r2SCAN on HSE06 geometries gives the S_O–C_Si complex in alpha-quartz SiO2 (charge +1, spin 1/2, about C1 symmetry, nucleus: Si with 3 O at 1.61 Å and 1 S at 2.09 Å, 2.09 Å from the atom with the most spin) (remark: the isotropic part lacks core polarization) a Si-29 contact hyperfine constant of 30.1 MHz and an anisotropic ²⁹Si hyperfine constant b (A∥ = a + 2b) of 0.58 MHz. r2SCAN meta-GGA gives an interfacial As dangling bond backed by two Ga and one Al, with H added, in Al2O3 on As-terminated GaAs(001) (1.0 Å from interface 2 on the GaAs side, bottom As-terminated GaAs(001) surface in contact with Al2O3) (remark: one site in one model; one charge is only metastable; a lower structure may be missing; a nearby site is lower; a lower state of another sort isn't counted; leaves out a rebonding of the stack that the other functionals include; the same calculation in HSE06 missed its lab check) a Fermi level position above the GaAs VBM where the stable charge state changes between +1 and 0 of -0.58 eV.